Calculated properties

[optB86b-vdW] ε-Ti2N (space group P42/mnm), W substituting for Ti, 1 in 16 (remark: doubtful: it includes the strain energy of another functional's geometry): substitution energy E_sub = 1.47 eV
[DD-PBE0] monoclinic AlNbO4 (space group C2/m), Ru substituting for Nb, 1 in 6: theoretical maximum bandgap in the neighbourhood of the Fermi energy = 3.657 eV, theoretical occupied-unoccupied gap = 3.657 eV, net spin magnetization integrated over the cell = 3 μB, maximum local spin moment = 1.556 μB
[PBEsol+DMFT] HfVS4 (space group P-3m1), neutral V-on-Hf antisite, 36-atom cell: largest long-lived d-shell local moment in the paramagnetic state = 1.164 μB, highest instantaneous on-site magnetic moment of the d electrons = 1.965 μB
[r2SCAN+D3(BJ)] Hf2Pt3Se5Te5 (space group Cm), Cl substituting for Se (site 1 of 5), 1 in 10: cell parameter a = 32.05 Å, b = 3.835 Å, lattice parameter c = 6.345 Å, mean distance between the dopant and its 3 nearest neighbours = 2.753 Å, atomic volume change ΔΩ/Ω0 = 0.066 %